DFT results

Ca5Ge2N6 in C2/c, no. 15, (11-2) surface; r2SCAN+rVV10; surface energy 1.14 J/m^2